Calculated properties

Compound  Space group  Method  Compression modulus [GPa]
HgZnSTe  Cm  Stillinger-Weber (force field)  63
Zr4Ta2Si4C  C2/m  PBEsol  109
Sr2CdBiSb  Cmc21  MACE-MPA-0 (machine-learned potential)  27
KTlTe2  I4/mcm  r2SCAN  18
Nb4NiInC2  P-6m2  MACE-MPA-0 (machine-learned potential)  165
Au6CuSn12  R-3  PBEsol  71
Zr6N2O  Pnnm  PBEsol  166
BaSrPdAg  F-43m  PET-OMAD-S (machine-learned potential)  35
In2GaB7N10  P1  PET-OMat-S (machine-learned potential)  254
Pd4Ag5  I4/mmm  MACE-MPA-0 (machine-learned potential)  112
Pd6Cu2Ge  C2/m  PET-OMat-S (machine-learned potential)  149
Au3Zn7Cu  Cm  PET-OMat-S (machine-learned potential)  98
Sr3InO  Pm-3m  PBEsol  43
TiRu5Si4  P4/mmm  MACE-MPA-0 (machine-learned potential)  284
Ag2PbMnCl6  R-3  PBEsol  33
HgZn4Te5  R3m  PET-OMAD-S (machine-learned potential)  46